Computed values

With r2SCAN+rVV10, we obtain for a short-circuited thin-film capacitor of (001)-oriented P4mm PbTiO3 contacted by the NbO2 planes of two SrNbO3(001) electrodes (17 cation planes thick, ending in PbO, cubic perovskite SrNbO3 strained to fit the film, started as one domain, polarity named as it started, planes counted from the interface that the polarization points away from) (remark: not checked against measurements; the film split into two opposed domains, so its polarization and field are only means; the relaxation didn't fully converge) an out-of-plane polar cation–anion displacement in cation layer 13 of -0.25 Å, an out-of-plane polar cation–anion displacement in cation layer 14 of -0.23 Å, an out-of-plane polar cation–anion displacement in cation layer 15 of -0.37 Å, an out-of-plane polar cation–anion displacement in cation layer 16 of -0.32 Å and an out-of-plane polar cation–anion displacement in cation layer 17 of -0.51 Å.
With r2SCAN+rVV10, we obtain for the short-circuited Pt/BaTiO3/Pt heterostructure (tetragonal P4mm film, all layers (001)-oriented) (17 cation planes, BaO-terminated, fcc Pt strained to the film, abrupt single-domain model, Pb in place of all the outermost cations at the top interface, polarized toward the top interface, planes counted from the interface the polarization points away from) (remark: not checked against measurements) an out-of-plane polar cation–anion displacement in cation layer 13 of 0.12 Å, an out-of-plane polar cation–anion displacement in cation layer 14 of 0.14 Å, an out-of-plane polar cation–anion displacement in cation layer 15 of 0.12 Å, an out-of-plane polar cation–anion displacement in cation layer 16 of 0.17 Å and an out-of-plane polar cation–anion displacement in cation layer 17 of -0.04 Å.